Crystal & Space group & Theory & Result \\
\hline
AlGa₅Sc₆ & Immm & r²SCAN & plasma frequency 3.52 eV; rms Fermi velocity 4.77 ×10⁵ m/s; resistivity times mean free path 21.8 ×10⁻¹⁶ Ω m²; lowest plasma frequency 3.37 eV; highest plasma frequency 3.60 eV; resistivity times mean free path along best axis 21.2 ×10⁻¹⁶ Ω m² \\
In₂SiF₈ & C2/m & r²SCAN+rVV10 & mean Bader charge (In) 1.58 e; mean Bader charge (Si) 3.41 e; mean Bader charge (F) -0.82 e \\
Al₄Ag₆Ca & P6̄m2 & r²SCAN & absorption of a small sphere in water (400 to 700 nm) 21 μm²/μm³; absorption of a small sphere in water (700 to 1350 nm) 2.7 μm²/μm³ \\
Ga₃Ir₄MgLa₂ & P4̄m2 & r²SCAN & mean Bader basin volume (La) 20.8 Å³; mean Bader basin volume (Mg) 5.8 Å³; mean Bader basin volume (Ir) 25.6 Å³; mean Bader basin volume (Ga) 14.0 Å³ \\
AgCs₂P & Cmcm & r²SCAN+rVV10 & bulk over shear modulus 2.70; longitudinal sound speed 2.59 km/s; transverse sound speed 1.29 km/s; mean sound speed 1.45 km/s; Debye temperature 133 K; minimum lattice thermal conductivity 0.28 W/(m K) \\
Sr₄As₃ & Pbam & r²SCAN+rVV10 & elastic constant (C44) 25.3 GPa; elastic constant (C55) 26.6 GPa; elastic constant (C66) 26.9 GPa \\
Mn₄V₅Ti & P4/mmm & r²SCAN & log moment slope with log volume 2.23; hydrostatic bulk modulus 81.9 GPa \\
MoV₅Ge₂ & P4̄m2 & r²SCAN & field gradient Vzz (Mo) 7.84 ×10²¹ V/m²; field gradient's asymmetry (Mo) 0.00; quadrupole coupling size (Mo) 4.17 MHz; highest NQR line (Mo) 1.25 MHz; field gradient Vzz (Ge) 0.83 ×10²¹ V/m²; field gradient's asymmetry (Ge) 0.53 \\